At the r²SCAN level, MgHfPd2 (Cmmm) shows an average volume per atom of 17.2 Å^3/atom.